DFT results

rev-vdW-DF2 on r²SCAN+rVV10 geometries predicts that the reaction Si-N + NH3 → Si-NH2 + H-N of one molecule with one Si-N bond in glassy Si<sub>2</sub>N<sub>2</sub>O (bond selected as typical, Si–N distance 1.75 Å, first shell of 4 N for the attacked Si and 3 Si for the leaving N, Si–N–Si angles involving the bond 90°, 151°) (remark: not checked against measurements; a learned potential made the glass; other bonds change too) has an encounter complex energy relative to the infinitely separated molecule and glass of 0.58 eV.

rev-vdW-DF2 on r²SCAN+rVV10 geometries predicts that the reaction Si-N + H2 → Si-H + H-N of one molecule with one Si-N bond in amorphous SiBCN containing 8 atomic percent hydrogen (modeled as Si<sub>28</sub>B<sub>24</sub>N<sub>54</sub>C<sub>8</sub>H<sub>10</sub>) (single bond of length 1.86 Å chosen for a low saddle-point energy, nearest neighbours 3 N and 1 C for the attacked Si and 3 Si for the leaving N, angles to the bond at the latter 107° and 119°) (remark: not checked against measurements; the glass is a bond-switching model; this glass's gap and easiest reactions may be those of defects) has an encounter complex energy relative to the infinitely separated molecule and glass of 0.03 eV.

rev-vdW-DF2 on r²SCAN+rVV10 geometries gives the reaction Si-CH3 + HF → Si-F + CH4 of one molecule with one Si-CH3 bond in amorphous porous organosilicate (SiCOH) with a 2:3 molar ratio of methyl groups to silicon (Si<sub>27</sub>C<sub>18</sub>O<sub>45</sub>H<sub>54</sub> structural model) (for one 1.84 Å Si–C bond selected for low product energy, attacked Si coordinated by 3 O and 1 C, leaving C by 3 H and 1 Si, at 109°, 111° and 113° to the breaking bond) (remark: not checked against measurements; the glass is a bond-switching model) an encounter complex energy relative to the infinitely separated molecule and glass of -0.13 eV.

PBE0-D3(BJ) on r²SCAN+rVV10 geometries predicts that the reaction Si-Si + HCl → Si-Cl + H-Si of one molecule with one Si-Si bond in a-SiC:H (42 at.% H, Si<sub>40</sub>C<sub>44</sub>H<sub>60</sub>) (at one 2.49 Å bond picked for a low product, with the attacked Si bonded to 1 H, 2 C and 1 Si, and the leaving Si to 3 C and 1 Si at angles of 98°, 107° and 135° to the bond) (remark: not checked against measurements; the glass is a bond-switching model) has an encounter complex energy relative to the infinitely separated molecule and glass of 0.22 eV.

PBE0-D3(BJ) on r²SCAN+rVV10 geometries gives the reaction B-O + HF → B-F + H-O of one molecule with one B-O bond in B- and P-doped silica glass with B:P:Si = 3:2:14 (simulated as Si<sub>28</sub>B<sub>6</sub>P<sub>4</sub>O<sub>75</sub>) (attack on B in one BO3 unit, breaking a representative 1.36 Å bond to the O that bridges 1 B and 1 Si at 124°) (remark: not checked against measurements; the glass is a bond-switching model) an encounter complex energy relative to the infinitely separated molecule and glass of -0.34 eV.

r²SCAN on r²SCAN+rVV10 geometries gives the reaction Al-N + NH3 → Al-NH2 + H-N of one molecule with one Al-N bond in glassy AlN (site: one bond selected for low TS energy, length: 1.86 Å, attacked Al neighbours: 4 N, leaving N neighbours: 4 Al, angles to the bond at N: 86°, 107°, 162°) (remark: not checked against measurements; a learned potential made the glass; other bonds change too; the search is unsure in glasses with a metal) an encounter complex energy relative to the infinitely separated molecule and glass of 0.21 eV.

PBE0-D3(BJ) on r²SCAN+rVV10 geometries gives the reaction Hf-N + NH3 → Hf-NH2 + H-N of one molecule with one Hf-N bond in amorphous Hf2Si2O5N2 (at one 2.06 Å bond picked for a low transition state, with the attacked Hf bonded to 3 O and 2 N, and the leaving N to 4 Hf at angles of 94°, 103° and 136° to the bond) (remark: not checked against measurements; a learned potential made the glass; the search is unsure in glasses with a metal) an encounter complex energy relative to the infinitely separated molecule and glass of -1.45 eV.

rev-vdW-DF2 on r²SCAN+rVV10 geometries gives the reaction Hf-O + NH3 → Hf-NH2 + H-O of one molecule with one Hf-O bond in glassy HfO<sub>2</sub> (bond selected as typical, Hf–O distance 2.25 Å, first shell of 6 O for the attacked Hf and 3 Hf for the leaving O, Hf–O–Hf angles involving the bond 106°, 140°) (remark: not checked against measurements; a learned potential made the glass; other bonds change too; the search is unsure in glasses with a metal) an encounter complex energy relative to the infinitely separated molecule and glass of 0.86 eV.